Crystal & Case & Theory & d(Sn–N_ring) [Å] & Shortest Sn–OH2 bond length [Å] & Maximum Sn–O(water) bond length [Å] \\
\hline
[Sn(C6H5N3)(H2O)3]²⁺ in aqueous solution & distorted seesaw, singlet, ligand bound by 1 ring N, protonated at ring N; ligand, in any protonation state: benzotriazole & B3LYP-D4/C-PCM with no outer waters & 2.320 & 2.315 & 2.485 \\